formula; symmetry; system; functional; distance between Co and its nearest neighbor Ga in the +1 charge state [Å]; distance between Co and its nearest neighbor As in the 0 charge state [Å]
CuAu-ordered Ga0.5Al0.5As; P-4m2, #115; Co at an interstitial site, an ordered alloy; r2SCAN; 2.53; 2.39